Simulation summary

DFT-PBEsol run on CePdBi in P63/mmc, on the lattice of CePdSb finished: density of states within about 0.2 eV of the Fermi level = 2.653 states/eV per atom, spin polarisation near the Fermi level = 91.88 %, largest spin moment on one atom = 0.866 μB
DFT-r2SCAN run on CsNaPdH₂ in #107, (001) biaxial strain, ε∥ = +1.5%, ε⊥ = 0 finished: lowest optical phonon at the zone centre (negative if imaginary) = -29.16 cm⁻¹
DFT (LDA) run on TiAuZn₂ in #216 finished: formation energy = -0.30 eV per atom
DFT-r2SCAN run on LaNaOSe in #129 finished: density = 5.012 g/cm³, mean distance to the nearest neighbour = 2.616 Å, lattice constant a = 4.186 Å, lattice constant c = 9.716 Å, mean distance from the Na site to its 8 nearest neighbours = 2.897 Å
DFT-r2SCAN run on MgZn₃Y₂Si₄ in #69 finished: density of states within about 0.4 eV of the Fermi level = 0.281 states/eV per atom, highest zone-centre vibration of the computed cell = 469.5 cm⁻¹
DFT-HSE06 run on AuLiCu₂ in #123 finished: density of states within about 0.2 eV of the Fermi level = 0.241 states/eV per atom, mean Fermi velocity = 10.16 10⁵ m/s, shear modulus (Hill average) = 36.14 GPa, Young's modulus (Hill average) = 96.15 GPa, elastic constant C11 = 116.9 GPa, elastic constant C12 = 73.92 GPa
EAM (force field) run on L12 TiAl₃, applied [110]–[001] shear of +1.5% finished: lowest optical phonon at the zone centre (negative if imaginary) = 229.2 cm⁻¹
BLYP run on LiCo₂GaO₄ in #121 (remark: not the ground state) finished: volume = 12.1 Å³ per atom
r²SCAN+D3(BJ) run on KRbAl₂Te₄ in #10 finished: mean electron effective mass = 0.70 electron masses
EAM (force field) run on Au₃Al in #44 (remark: doubtful: it relaxed to a cell whose proportions differ from the given one's by over 8%; without LO-TO splitting) finished: highest zone-center phonon frequency = 224 cm⁻¹
r²SCAN0+SOC run on CdHg₃SSeTe₂ in #8 finished: calculated smallest direct gap = 0.968 eV
MACE-MPA-0+D3(BJ) (machine-learned potential) run on ZnIn₂SnN₄ in #121 finished: volume = 14.6 Å³ per atom
DFT-PBEsol run on Li₂H₄O₂BrI in #25, +1% uniaxial deformation along [001] finished: calculated smallest direct gap = 3.829 eV
DFT-PBEsol run on CsFeF₆ in #166 finished: elastic constant C44 = 2.79 GPa, largest spin moment on one atom = 2.240 μB, Poisson's ratio (Hill average) = 0.324, longitudinal speed of sound in a polycrystal = 2.360 km/s, transverse speed of sound in a polycrystal = 1.203 km/s, elastic Debye temperature = 155.0 K
optB88-vdW run on Hf₂Zr₂CN₃ in #156 finished: volume = 12.1 Å³ per atom
DFT (LDA) run on Au₃TaSe₄ in #215 finished: volume = 26.4 Å³ per atom